compound  symmetry  case  method  remark  result
amorphous oxide of In and Zn in the atomic ratio 1:5  -  In atom (bonded to 5 O; 3.62 Å from the defect) at an O vacancy holding two H (charge 0; as two H on metals; the missing O was bonded to 4 Zn; nearest metals Zn at 1.9 Å, Zn at 1.9 Å, Zn at 2.3 Å, Zn at 2.4 Å and Zn at 3.1 Å)  HSE06 on r2SCAN geometries  such values missed their lab check, which had only other elements; a learned potential made the glass  ¹¹⁵In C_Q 154 MHz
bare Mo(100)  -  recoil ejection of Mo from the surface, kick 25° from the outward normal at a random open azimuth to the Mo atom, which has 9 Mo-Mo bonds to the surface and is outermost, 0.79 nm² cell at 0 K, one trajectory after a recoil of 8.699 eV  r2SCAN molecular dynamics  -  normal component of the Mo kinetic energy after 148.22 fs 0.96 eV; normal component of the Mo kinetic energy after 186.66 fs 0.60 eV; normal component of the Mo kinetic energy after 235.38 fs 0.38 eV
HfSiO4  I41/amd  Ti on Hf's site, charge -1, spin 1/2, about D2d symmetry, nucleus: Ti with 8 O at 2.12 to 2.27 Å, part of the defect and with the most spin  DD-PBE0 on HSE06 geometries  transition-metal guests' couplings missed their lab check; the orbital term is left out, and may be large  dipolar hyperfine constant T for ⁴⁷Ti (A∥ = a_iso + 2T) 19.0 MHz
BH3 adsorbed on Ir(111) precovered with 2.5 Me-amd per nm²  -  1.61 nm² cell, Me-amd: N,N'-dimethylacetamidinate  optB88-vdW//rev-vdW-DF2  the same calculation in rev-vdW-DF2 missed its lab check on clean surfaces  adsorbate binding energy (negative = attractive) -2.37 eV